r2SCAN+rVV10 predicts that Te6ICl2 [Cm] has an E_form of -0.23 eV/atom.
r2SCAN+rVV10 predicts that SrCaCu4S4 [P2/m] has an E_form of -1.10 eV/atom.
DFT (r2SCAN) gives Li2Hg3 [I2_13] an E_form of -0.17 eV/atom.
DFT (r2SCAN) predicts that GdGa [Cmcm] has an E_form of -0.70 eV/atom.